First-principles data

compound  symmetry  system  theory  remark  result
ScTeSe  Cmcm  (010) surface, 14.5 Å thick  r2SCAN+rVV10  -  near-Fermi-level density of states (DOS, window half-width ≈ 0.2 eV) 0.783 states/eV per atom
BaSrTe2  R3m  neutral barium on the strontium site, relative to the pure elements, supercell of 28 atoms  HSE  doubtful: it includes the strain energy of another functional's geometry  ΔEf -0.1 eV
Cu2ZnGeS2Se2  Pmn21  (110) surface, 10.0 Å thick  GGA-PBEsol  -  CBM depth below vacuum 4.0 eV
Ti6MoFe  I4/mmm  niobium-on-molybdenum substitution, substituted fraction x = 1/4  r²SCAN  -  length of lattice vector a 4.379 Å; unit-cell parameter c 13.24 Å; average bond length at the dopant site (8 nearest neighbors) 2.664 Å; volumetric strain based on volume per atom 0.545 %